SiC on Al-terminated Al₃Ti(110); rev-vdW-DF2; adsorbate net charge from Bader charge analysis: -2.91 e; ΔΦ_ads at an area of 1.4 nm² per adsorbate: 0.01 eV; highest harmonic wavenumber of the adsorbate: 682 1/cm
benzene adsorbed on α-quartz SiO2(0001) with 9.7 geminal silanols per nm², coverage 0.70 per nm², intact; r2SCAN+rVV10; Q_Bader(adsorbate), net: 0.02 e; vacuum-level change caused by the adsorbate: -0.06 eV
AlEt3 adsorbed on bare TiN(100), coverage 0.86 per nm², intact; r2SCAN+rVV10; Q_Bader(adsorbate), net: 0.03 e; change in surface work function due to the adsorbate: 0.18 eV
ZnEt2 adsorbed on bare rutile TiO2(110), coverage 0.87 per nm², intact; r2SCAN+rVV10 (remark: at best metastable, as a reacted form is lower in r2SCAN+rVV10); Q_Bader(adsorbate), net: 0.06 e; vacuum-level change caused by the adsorbate: -0.13 eV
OH adsorbed on Rh(111) with a precoverage of 3.0 CH₂CHCH₂ nm⁻², 1.01 nm² cell; rev-vdW-DF2; adsorbate net charge from Bader charge analysis: -0.47 e; ΔΦ (after minus before adsorption): 0.07 eV; highest harmonic wavenumber of the adsorbate: 3522 1/cm
SiClN(CH₃)₂ on Si-terminated Mo₃Si(110); rev-vdW-DF2; adsorbate net charge from Bader charge analysis: -0.15 e; ΔΦ_ads at an area of 1.35 nm² per adsorbate: -0.19 eV; highest harmonic wavenumber of the adsorbate: 3024 1/cm
Si2H6 adsorbed on Si-terminated tetragonal MoSi2(112) precovered with 4.0 N(CH3)2 per nm², 1.24 nm² cell; rev-vdW-DF2; adsorbate net charge from Bader charge analysis: 0.00 e; ΔΦ (after minus before adsorption): 0.06 eV; highest harmonic wavenumber of the adsorbate: 2160 1/cm
Co(iPr-amd) adsorbed on Co/Si-terminated CoSi(100), iPr-amd: N,N'-diisopropylacetamidinate; rev-vdW-DF2; adsorbate net charge from Bader charge analysis: -0.81 e; ΔΦ_ads at an area of 1.56 nm² per adsorbate: -1.15 eV; highest harmonic wavenumber of the adsorbate: 3111 1/cm